{"formula": "tetragonal intermetallic PdIn3Zn4", "sg": "P4/mmm", "xc": "HISS", "calculated energy gap [eV]": 0.00}
{"formula": "trigonal PtSi4C4Sn", "sg": "P3m1", "case": "+0.5% biaxial strain in the (11-20) plane", "xc": "HSE12s+SOC", "calculated energy gap [eV]": 0.00}
{"formula": "orthorhombic YSO", "sg": "Cmce", "xc": "HISS", "calculated energy gap [eV]": 2.70}
{"formula": "triclinic NaAlSnTeSe3", "sg": "P1", "case": "at 6 GPa", "xc": "HSE12", "calculated energy gap [eV]": 2.81}
{"formula": "monoclinic NiPSe3", "sg": "C2/m", "case": "+1.2% biaxial strain in the (001) plane", "xc": "HSE06", "remark": "not the ground state", "calculated energy gap [eV]": 1.62, "experiment": "unstrained NiPSe3 (C2/m): optical gap = 1.2 eV"}
{"formula": "trigonal LiSrCuCl6 (lithium strontium copper chloride)", "sg": "P312", "xc": "r2SCAN+D4", "calculated energy gap [eV]": 0.73}
{"formula": "triclinic SrAs2Se3S", "sg": "P1", "xc": "GW (G0W0@HSE06)", "calculated energy gap [eV]": 2.29}
{"formula": "hexagonal intermetallic AuZn5", "sg": "P-62m", "xc": "HISS+SOC", "calculated energy gap [eV]": 0.00}
{"formula": "tetragonal CsRbOsO4 (cesium rubidium osmium oxide)", "sg": "I-4", "xc": "HISS+SOC", "calculated energy gap [eV]": 3.29}
{"formula": "tetragonal MgS (magnesium sulfide)", "sg": "P42/mnm", "case": "+1% biaxial strain in the (110) plane", "xc": "HSE06", "calculated energy gap [eV]": 4.36}
{"formula": "TiSi4TaC6", "sg": "P3m1", "xc": "r2SCAN", "calculated energy gap [eV]": 0.00}
{"formula": "orthorhombic Sn2F3Br", "sg": "Cmcm", "xc": "PBEsol", "calculated energy gap [eV]": 2.49}
{"formula": "Ga2Zn", "sg": "C2/m", "xc": "HSE06", "calculated energy gap [eV]": 0.00}
{"formula": "Ca3MgPNI2", "sg": "Pm", "xc": "DSH", "calculated energy gap [eV]": 2.98}
{"formula": "BaZnIn", "sg": "C2/m", "xc": "HISS", "calculated energy gap [eV]": 0.00}
{"formula": "orthorhombic BeCdZn2Se4 (beryllium cadmium zinc selenide)", "sg": "Pmm2", "xc": "HSE06", "calculated energy gap [eV]": 2.44}
{"formula": "tetragonal Hf2Si (hafnium silicide)", "sg": "I4/mcm", "case": "+2.4% biaxial strain in the (001) plane, other dimensions held", "xc": "BEEF-vdW", "calculated energy gap [eV]": 0.00}
{"formula": "monoclinic K2GaCoO4 (potassium gallium cobalt oxide)", "sg": "Pm", "case": "on the lattice of K2AuCoO4", "xc": "LC-ωPBE", "calculated energy gap [eV]": 9.17}
{"formula": "cubic intermetallic VW", "sg": "Fd-3m", "case": "+1.5% biaxial strain in the (111) plane", "xc": "r2SCAN", "calculated energy gap [eV]": 0.00}
{"formula": "CsRb3Sr2Ca2As4", "sg": "Fmm2", "xc": "evGW@r2SCAN", "calculated energy gap [eV]": 2.28}
{"formula": "monoclinic LuBrI2", "sg": "P21/m", "case": "-1.5% biaxial strain in the (010) plane", "xc": "HSE06+D3(BJ)", "calculated energy gap [eV]": 3.25}
{"formula": "rhombohedral BaSb2Al2O7", "sg": "R32", "case": "-2.4% uniaxial strain along [11-20]", "xc": "r2SCAN", "calculated energy gap [eV]": 3.75}
{"formula": "Ca3PbF8", "sg": "Pm-3m", "case": "+1.6% biaxial strain in the (001) plane", "xc": "GLLB-SC", "calculated energy gap [eV]": 8.24}
{"formula": "tetragonal intermetallic ScPtNiIn", "sg": "I-4m2", "xc": "HSE06", "calculated energy gap [eV]": 0.00}